First-principles data

RhPO₅ [C2/c], neutral rhodium vacancy defect, periodic cell with 28 atoms by HSE06 => DOS within ~0.4 eV of EF 0.029 states/eV per atom, spin polarisation in the vicinity of the Fermi level -97.61 %, total magnetic moment per cell 3 Bohr magnetons, maximum site-projected spin moment 1.070 Bohr magnetons
Tl₂ZrF₆ [P-3m1] by HSE06 => cell parameter a 6.232 angstrom, unit-cell parameter c 4.922 angstrom, ρ_calc 6.159 g/cm3, mean nearest-neighbor separation 2.194 angstrom, minimum interatomic distance 2.016 angstrom